Computed values

Ba2SrTeO6 (C2/m, No. 12); DFT-r2SCAN; heat of formation: -2.6 eV/atom
LiCdBO3 (P-1, No. 2); DFT-r2SCAN; heat of formation: -2.1 eV/atom
Y2Ti2O5Se2 (I4/mmm, No. 139); DFT-r2SCAN; heat of formation: -3.1 eV/atom
SrBe2N2 (I4/mcm, No. 140); DFT-r2SCAN; heat of formation: -1.2 eV/atom
Bi2InS4F (C2/m, No. 12); r2SCAN+rVV10; heat of formation: -0.9 eV/atom
Ba2GaNbO6 (Fm-3m); DFT-r2SCAN; heat of formation: -2.9 eV/atom
AgRhGeS4 (Imma, No. 74); DFT-r2SCAN; heat of formation: -0.5 eV/atom
MgHgTe2 (I-42d, No. 122); r2SCAN+rVV10; heat of formation: -0.6 eV/atom
Hf2Si (I4/mcm, No. 140); DFT-r2SCAN; heat of formation: -0.8 eV/atom [measured: formation enthalpy = -188.3 kJ/mol, or -0.6505 eV/atom]
Sb4Te3 (R-3m, No. 166); r2SCAN+rVV10; heat of formation: -0.1 eV/atom
Sr2ZnWO6 (Fm-3m, No. 225); DFT-r2SCAN; heat of formation: -2.7 eV/atom
In7RhGeO8 (F-43m, No. 216); DFT-r2SCAN; heat of formation: -1.5 eV/atom